Computed values

We ran PBEsol on HSE06 geometries on interstitial Ta in alpha-Al2O3 (space group R-3c) (charge +1, spin 1, about S6 symmetry, nucleus: Al with 6 O at 1.82 to 2.01 Å, 2.87 Å from the atom with the most spin, mean of 6 alike) (remark: the sign means little, as η is near 1) and found that its ²⁷Al quadrupolar coupling constant is 3.13 MHz. When Ti on Al's site next to Y on Al's site in wurtzite AlN (space group P63mc) (charge -1, spin 1, about Cs symmetry, nucleus: Al with 4 N at 1.85 to 1.92 Å, 2.87 Å from the atom with the most spin, mean of 2 alike) is calculated with PBEsol on HSE06 geometries, the ²⁷Al quadrupolar coupling constant is 1.68 MHz and the atomic spin population (Voronoi partitioning) is 0.025 electrons.